First-principles data

AlCuNi₂ (space group #47); r2SCAN meta-GGA; total EPC strength λ: 0.140; electron mean free path at room temperature: 20.81 nm
Al₅PtWTi (space group #25); r2SCAN meta-GGA; total EPC strength λ: 0.610; electron mean free path at room temperature: 3.962 nm
Nb (space group #227); r2SCAN meta-GGA (remark: doubtful: two programs disagree under PBEsol); total EPC strength λ: 0.444; vs observed: Nb (Im-3m): electron–phonon coupling constant 0.97 (empirical, from tunnelling or Tc measurements)
NbP₂ (space group #71); GGA-PBEsol (remark: doubtful); total EPC strength λ: 0.178; electron mean free path at room temperature: 12.81 nm
PtZr₂Si₂ (space group #71); r2SCAN meta-GGA; total EPC strength λ: 0.336; electron mean free path at room temperature: 6.913 nm
TaMoZn4 (space group F-43m); r2SCAN meta-GGA; total EPC strength λ: 0.318; electron mean free path at room temperature: 6.229 nm
TaZr₂C₃ (space group #71); r2SCAN meta-GGA; total EPC strength λ: 0.511; electron mean free path at room temperature: 7.278 nm
HfTa₂C₃ (space group #71); r2SCAN meta-GGA; total EPC strength λ: 0.669; electron mean free path at room temperature: 5.348 nm